HSE06 run on Ba4Ag2O(100) surface (P21/m), film thickness 14.6 Å finished: work function Φ = 2.2 eV
HSE06 run on Ba6O5F(010) surface (C2/m), film thickness 17.4 Å finished: work function Φ = 2.4 eV
SG4 run on Hf3VAl2C2(11-20) surface (P3m1), film thickness 6.3 Å finished: work function Φ = 3.2 eV
PBEsol run on Ti4W(010) surface (P21/m), film thickness 6.9 Å finished: work function Φ = 4.5 eV
BEEF-vdW run on PtAu (P4/nmm), (101) surface, 10.6 Å film finished: work function Φ = 5.5 eV
HSE06 run on Cr3Fe3GeAs2(10-10) surface (P-62m), film thickness 20.4 Å (remark: doubtful) finished: work function Φ = 4.2 eV
rVV10 run on Ag2BrCl3 (Pm), sheet, 5-layer slab (remark: doubtful) finished: work function Φ = 7.0 eV
r2SCAN+rVV10 run on Fe6Ge2P(10-10) surface (P-62m), film thickness 21.8 Å finished: work function Φ = 4.6 eV